{"compound": "Ru growth on Ru(10-11) by thermal ALD, half-cycle A: Ru(dmbd)(CO)3, half-cycle B: N2H4", "system": "doses: 10 Pa for 2 s then 100 Pa for 10 s, with 5 s purges, dmbd: 2,3-dimethylbutadiene", "method": "a mean-field microkinetic model on optB88-vdW//rev-vdW-DF2 (worse than guessing on published processes)", "remark": "this model missed its lab check; the precursor already loosens a ligand as it lands; the model has no sink for the precursor's carbon, so any that stays limits growth; no sign that the precursor is stable", "T_max of the ALD window (temperature scan from 50 to 400 °C) [°C]": 400}
{"compound": "Ir(hfac)(CO)2/NH3/H2 thermal ALD process for Ir on Ir(111)", "system": "doses: 10 Pa for 2 s then 100 Pa for 10 s then 100 Pa for 10 s, with 5 s purges, hfac: hexafluoroacetylacetonate", "method": "a mean-field microkinetic model on r²SCAN+rVV10//rev-vdW-DF2 (worse than guessing on published processes)", "remark": "this model missed its lab check; the model has no sink for the precursor's carbon, so any that stays limits growth; no sign that the precursor is stable", "T_max of the ALD window (temperature scan from 50 to 400 °C) [°C]": 400}